Computed values

Q: What does r²SCAN give for the (010) surface of MgCdTe2 (C2/m) (10.5 Å film)?
A: The work function is 4.8 eV.

Task: estimate the r²SCAN result for a neutral S-on-Se antisite (site 1 of 2) in Cd4SSe3 (Amm2) (32-atom cell).
Answer: mean outward shift of the defect site's first shell of neighbours -0.084 Å and largest shift of a host atom 0.091 Å

Q: What does HSE06 give for the (11-20) HgInPSe surface (R3m) (12.6 Å slab)?
A: The electron affinity is 4.4 eV.

Task: estimate the HISS result for the (10-11) CuNi2Sn4 surface (R-3m) (7.1 Å slab).
Answer: theoretical band gap 0.0 eV

Q: What does r2SCAN+D3(BJ) give for Zn_Al in AlClS (P21/m) (1 out of 8)?
A: The net spin moment of the cell is 1 μB and the largest spin moment on one atom is 0.397 μB.

Q: What does vdW-DF2 give for the (1 0 0) CoPt8 surface (I4/mmm) (8.2 Å slab)?
A: The density of states within about 0.2 eV of the Fermi level is 1.584 states/eV per atom, the spin polarisation near the Fermi level is -22.47 % and the largest spin moment on one atom is 1.954 μB.

Task: estimate the PET-MAD-S 1.6 (machine-learned potential) result for a neutral As vacancy (site 2 of 2) in Y6As3TeS2 (C2/m) (36-atom cell, from the pure elements).
Answer: formation energy 3.9 eV

Q: What does r²SCAN give for a neutral Pd vacancy (4-fold site) in La2Pd3ZnGe4 (P-4m2) (30-atom cell)?
A: The density of states within about 0.4 eV of the Fermi level is 0.397 states/eV per atom.

Task: estimate the PBEsol result for the (0 0 1) CuF3Na surface (Pnma) (8.1 Å slab) (remark: doubtful: the cell isn't fully relaxed).
Answer: magnetic moment 0.1 μB per atom

Task: estimate the r2SCAN+SOC result for the (1 1 0) S3SeSnW surface (Imm2) (10.2 Å slab).
Answer: theoretical band gap 0.0 eV

Task: estimate the r²SCAN result for C substituting for B in Sc2Rh4Cu2B (I4/mmm) (1 in 4).
Answer: substitution energy 1.1 eV

Task: estimate the HSEsol result for the (1 1 0) Ge4MoTi surface (F222) (6.4 Å slab) (remark: doubtful: it includes the strain energy of another functional's geometry).
Answer: surface energy 1.5 J/m²

Q: What does PBEsol give for CMg2Rh6 (Fm-3m)?
A: The density of states within about 0.2 eV of the Fermi level is 0.698 states/eV per atom, the shear modulus (Hill average) is 101.0 GPa, the Young's modulus (Hill average) is 262.0 GPa, the elastic constant C11 is 319.9 GPa, the elastic constant C12 is 164.2 GPa and the elastic constant C44 is 120.2 GPa.

Task: estimate the r2SCAN+SOC result for the (0 1 0) NbPTa2 surface (Cmcm) (4.8 Å slab).
Answer: work function 4.3 eV

Q: What does LDA (VWN) give for Co4Cr3Ge4Mn5 (P-43m) (remark: doubtful)?
A: The density of states within about 0.4 eV of the Fermi level is 0.561 states/eV per atom, the spin polarisation near the Fermi level is 40.83 % and the largest spin moment on one atom is 2.459 μB.

Q: What does r2SCAN+SOC give for neutral H_i in Al5LaRh (P4/mmm) (28-atom cell, chemical potentials of the pure elements) (remark: doubtful: it includes the strain energy of another functional's geometry)?
A: The formation energy is 0.1 eV.

Task: estimate the OFR2 result for Au2Cu3Pd3 (Cmmm).
Answer: density of states within about 0.4 eV of the Fermi level 0.548 states/eV per atom

Task: estimate the r²SCAN result for the (10-10) Cr2Mo surface (P63/mmc) (8.2 Å slab).
Answer: density of states within about 0.2 eV of the Fermi level 1.146 states/eV per atom

Q: What does HSE06 give for a neutral Sc vacancy (site 2 of 2) in ScAl2N3 (P3m1) (48-atom cell)?
A: The theoretical widest gap near the Fermi level is 1.341 eV, the theoretical gap between filled and empty levels is 0.853 eV and the largest spin moment on one atom is 0.627 μB.

Q: What does PBEsol give for GaPdRuZn (F-43m)?
A: The density of states within about 0.4 eV of the Fermi level is 0.361 states/eV per atom.

Task: estimate the PBEsol result for the (1 0 0) GeTaV surface (P4/nmm) (3.6 Å slab).
Answer: surface energy 2.5 J/m²

Task: estimate the HSE06 result for a neutral Sn interstitial in Mg9InSn2 (P4/mmm) (24-atom cell) (remark: doubtful).
Answer: density of states within about 0.4 eV of the Fermi level 0.322 states/eV per atom

Q: What does r2SCAN+rVV10 give for AgC2K (P4/mmm)?
A: The theoretical smallest direct gap is 2.674 eV.

Task: estimate the PBEsol result for GeHfNi (P63mc).
Answer: formation energy -0.8 eV per atom

Task: estimate the r²SCAN result for BaInSr2 (P4mm).
Answer: volume 47 Å³ per atom

Task: estimate the r²SCAN result for neutral H_i in Au6CaZn6 (P6/mmm) (supercell of 39 atoms).
Answer: density of states within about 0.4 eV of the Fermi level 0.297 states/eV per atom

Task: estimate the r²SCAN result for the (11-20) AgAuCoSn2 surface (P3m1) (4.3 Å slab).
Answer: density of states within about 0.2 eV of the Fermi level 0.404 states/eV per atom and largest spin moment on one atom 1.760 μB

Q: What does SevenNet-l3i5 (machine-learned potential) give for AsOPTh2 (P2/m)?
A: The volume is 23 Å³ per atom.

Q: What does TASK give for Ir_Sb (site 2 of 2) in hexagonal GeSb4Te7 (1 out of 12)?
A: The theoretical widest gap near the Fermi level is 0.356 eV and the theoretical gap between filled and empty levels is 0.356 eV.
In experiments on GeSb4Te7 (amorphous), the optical gap is 0.5 eV (film, optical transmission).

Task: estimate the PBEsol+DMFT result for a slab model of the (111) surface of Br6K2V (~12 Å thick, indexed on the ordered crystal's axes, outermost K replaced by Cs).
Answer: largest lasting moment of a d shell in the paramagnet 1.118 μB and largest instantaneous moment of a d shell 1.756 μB

Task: estimate the HSE06 result for In5AlAs2Sb4 (Pmm2).
Answer: density of states within about 0.4 eV of the Fermi level 0.350 states/eV per atom

Q: What does WC give for P substituting for N (site 3 of 5) in Ga7AlN5As3 (P1) (1 in 10) (remark: doubtful: it includes the strain energy of another functional's geometry)?
A: The substitution energy is 0.5 eV.